Calculated properties

PbZnCuAgTe₄ (I-4) by r2SCAN+rVV10 → calculated energy band gap 0.0 eV